Computed values

Task: estimate the DFT-r2SCAN result for Ti₇P₃ (space group P6₃mc).
Answer: theoretical density 4.667 g/cc, mean distance to the closest neighbouring atom 2.468 Å, lattice parameter a 8.426 Å, unit-cell edge length c 4.953 Å and avg. 1NN shell distance (Ti site) 2.489 Å

In experiments on Sr2SiO4 (phase not stated), the density is 4.506 g/cm³.
Task: estimate the DFT-PBEsol result for Sr₂SiO₄ (space group I4/mmm).
Answer: theoretical density 5.317 g/cc, mean distance to the closest neighbouring atom 2.024 Å, lattice parameter a 3.700 Å, unit-cell edge length c 12.20 Å and mean distance d_avg of the 9 nearest atoms from the Sr site 2.581 Å